DFT results

Formula & Case & Theory & Remark & log₁₀ Γ$_v$ (Γ$_v$ in s⁻¹), minimum-barrier vacancy hop, charge +2, T = 100 °C & log₁₀ Γ$_v$ (Γ$_v$ in s⁻¹), minimum-barrier vacancy hop, charge +2, T = 250 °C & log₁₀ Γ$_v$ (Γ$_v$ in s⁻¹), minimum-barrier vacancy hop, charge +2, T = 400 °C \\
\hline
oxygen vacancy in low-density amorphous InGaZnO$_4$ (5.53 g/cm³) & averaged over sites & DD-PBE0 + transition-state theory with r2SCAN prefactors & a learned potential made the glass; not checked against measurements & 3.4 & 6.2 & 7.7 \\